DFT results

## dangling-bond center Ga2In≡As• with added F near the interface of Al2O3-capped In0.5Ga0.5As(110), In0.5Ga0.5As side of interface 2, the lower (110) face of In0.5Ga0.5As against Al2O3, 1.0 Å in
hybrid DFT (HSE06) results
remark: one site in one model; a lower structure may be missing; the passivant also bonds to other atoms; the passivant doesn't stay bonded at the defect; the defect moves or rebonds away from this site; this method missed its lab check
thermodynamic charge transition level ε(0/-2) referenced to the In0.5Ga0.5As valence band maximum: 0.27 eV